First-principles data

- the reaction MoCp2Cl2(g) + 6 H2(g) → Mo(s) + 5 C2H4(g) + 2 HCl(g): rev-vdW-DF2 (remark: this method missed its lab check, putting depositions too far uphill) reaction energy without zero-point or thermal corrections 0.98 eV, ΔG_rxn (200 °C, each gas at 1 bar) 0.59 eV, ΔG_rxn (300 °C, each gas at 1 bar) 0.38 eV, ΔG_rxn (400 °C, each gas at 1 bar) 0.19 eV